Calculated properties

Crystal & Symmetry & Case & Theory & Remark & E_surf [J/m^2] \\
\hline
Ca2HfO4 & P4122 & (110) surface plane & r2SCAN & may be polar & 1.57 \\